First-principles data

Mg5SSeTe3 (No. 160), +0.8% strain applied along the [0001] axis | DFT (PBEsol) | lowest q = 0 optical phonon frequency ν_opt (minus sign if imaginary) 25.84 cm⁻¹ | relative permittivity εr (electronic contribution, averaged over directions) 5.281 | polarization-averaged long-wavelength refractive index 2.298 | refractive index difference ne − no -0.006
Ge2BiSbSe5 (Cm), +0.5% uniaxial strain along [100] | DFT (PBEsol) | volume per atom 25.9 Å3/atom
VW2N3 (No. 8), using the TaW2N3 cell parameters | PBEsol+DMFT | theoretical band-gap energy 0.00 eV
Ti4AuSnC2 (No. 187) | rVV10 | density of states within about 0.2 eV of the Fermi energy 0.691 states/eV per atom
AgCd2AlSe4 (No. 121) | DFT (PBEsol) | theoretical lowest direct bandgap 0.713 eV
Zn2Sc6O (Fm-3m) | PBEsol+U | volume per atom 18.2 Å3/atom
MnGa2In6 (No. 189) | DFT (PBEsol) (remark: doubtful: it relaxed to a cell whose proportions differ from the given one's by over 8%) | ΔHf 0.10 eV/atom
β-SrCN2, at a pressure of 4 GPa | TPSS | directional harmonic mean hole mass ⟨1/mh*⟩⁻¹ 0.853 m0
AlTiTa (P4/nmm) | DFT (PBEsol) | lowest q = 0 optical phonon frequency ν_opt (minus sign if imaginary) 105.1 cm⁻¹
Ga2AlB2N5 (No. 44) | SCAN (remark: doubtful) | directional harmonic mean hole mass ⟨1/mh*⟩⁻¹ 0.790 m0
SrMg2BiSb (No. 63) | DFT (r2SCAN) | maximum zone-centre vibrational frequency of the computational cell 304.6 cm⁻¹
TaRhCoZn (I-4m2), at 10 GPa | DFT (r2SCAN) | theoretical band-gap energy 0.00 eV
NbS2IBr (No. 2) | rVV10 | ΔHf -1.00 eV/atom
W2P3 (No. 187) | DFT (PBEsol) | c33 458.5 GPa | c44 96.16 GPa | νH 0.283 | isotropic aggregate VP 5.703 km s⁻¹ | transverse acoustic velocity vT in polycrystalline form 3.137 km s⁻¹ | Debye temperature from elastic constants 418.6 K
AgTaF6 (No. 166) | DFT-LDA | theoretical band-gap energy 3.22 eV
LaNi2PC (No. 63) | MACE-MPA-0 (machine-learned potential) | volume per atom 14.3 Å3/atom
Sn3Pb2Si3 (No. 38) | MACE-MPA-0 (machine-learned potential) | volume per atom 30.8 Å3/atom
Ti2In (No. 63) | DFT (PBEsol) | density of states within about 0.2 eV of the Fermi energy 1.034 states/eV per atom
Cd2STe (No. 141) | DFT (r2SCAN) | density of states within about 0.4 eV of the Fermi energy 0.231 states/eV per atom | maximum zone-centre vibrational frequency of the computational cell 254.9 cm⁻¹
Sr3Ti2SnO9 (P-3m1) | MACE-MPA-0 (machine-learned potential) | GH 95.80 GPa | isotropic Young's modulus in the Voigt–Reuss–Hill (VRH) scheme 239.9 GPa | c11 288.6 GPa | c12 98.64 GPa | c13 98.38 GPa | c33 282.6 GPa
Ba3Sr (No. 65) | DFT (PBEsol) | lowest q = 0 optical phonon frequency ν_opt (minus sign if imaginary) 17.54 cm⁻¹ | λep 0.272 | electron MFP at room temperature 8.705 nm
stannite Cu2CdSiTe4 (I-42m), -1% uniaxial strain along [100] | DFT (PBEsol) | volume per atom 27.2 Å3/atom
AgHg2AlSe3S (No. 8) | DFT-LDA | ΔHf -0.45 eV/atom
TiMo2Se6 (P3m1) | r2SCAN+D3(BJ) | density of states within about 0.2 eV of the Fermi energy 0.160 states/eV per atom